LDA run on 4H-stannic sulfide (space group P6_3mc), +1.8% shear deformation between [0001] and [1-100] finished: energy relative to the unstrained cell = 0.296 meV/atom, shear stress = 0.238 GPa